We ran r²SCAN on an O vacancy with 2 Al in place of Hf and Zr beside it near the interface of orthorhombic Hf0.5Zr0.5O2(100) on amorphous SiO2 (0.3 Å into the orthorhombic Hf0.5Zr0.5O2 from interface 1) (remark: one site in one model; not checked against measurements) and found that its passivation reaction energy (negative if exothermic) exchanging atoms with fcc Al, hcp Hf and hcp Zr (Fermi level at mid-gap of orthorhombic Hf0.5Zr0.5O2) is 4.09 eV.